DFT results

1. Hf2Ir2Co2InAl [P-4m2]: r2SCAN lattice constant a 4.438 Å, lattice constant c 6.315 Å